Computed values

| Formula | Symmetry | Case | Method | Remark | Result |
|---|---|---|---|---|---|
| a-In–Ga–Zn–O with cation ratio In:Ga:Zn = 2:3:1 | - | Ga atom (bonded to 4 O; 3.49 Å from the defect) at an O vacancy holding one H (charge -1; as H on metal; the missing O was bonded to 2 In and 2 Ga; nearest metals Ga at 1.8 Å, In at 2.4 Å, Ga at 2.5 Å, In at 3.1 Å and In at 3.3 Å) | r2SCAN | not checked against measurements; a learned potential made the glass; it may ionize in a larger cell; metals trap two of the electrons, and in HSE06 such forms are almost never as stable as charge +1; without the cell's charged background, about 0.2 eV higher per unit of positive charge; with the core hole its sign may differ | initial-state Ga 1s core-level binding energy shift relative to the Ga average in the defect-free film 0.17 eV; initial-state Ga 1s core-level shift (CLS) from the same atom's binding energy in the pristine structure -0.08 eV |
| alpha-NbO2 | I41/a | interstitial Mo | r2SCAN | this charge state isn't settled | shortest Mo–O separation, defect charge +4 2.10 angstrom; shortest Mo–O separation, defect charge +2 2.10 angstrom |
| rutile SnO₂ | - | Ta atom occupying a Sn lattice site adjacent to a Zn atom occupying a Sn lattice site, charge 0, spin 1/2, about Cs symmetry, nucleus: Sn with 6 O at 2.01 to 2.08 Å, 4.7 Å from the atom with the most spin | HSE06 | the isotropic part lacks core polarization | principal ¹¹⁹Sn hyperfine coupling constant of smallest magnitude 14.4 MHz; principal ¹¹⁹Sn hyperfine coupling constant of intermediate magnitude 14.5 MHz; largest-magnitude principal value of the ¹¹⁹Sn hyperfine tensor 15.4 MHz |
| m-ZrO₂ | - | Cl atom occupying an O lattice site adjacent to a F interstitial, charge +1, spin 1/2, on the O site with 3 Zr at a mean 2.09 Å, about C1 symmetry, nucleus: Zr with 7 O at 2.06 to 2.26 Å, 2.26 Å from the atom with the most spin | HSE06 | this charge is never the stable one | quadrupolar coupling constant of ⁹¹Zr -19.4 MHz; quadrupole asymmetry parameter 0.68; Voronoi spin population of the atom -0.007 electrons; s-projected spin magnetization within the atom's PAW sphere -0.001 electrons; p contribution to the site's PAW-sphere spin magnetisation -0.001 electrons; d-projected spin magnetization within the atom's PAW sphere -0.005 electrons |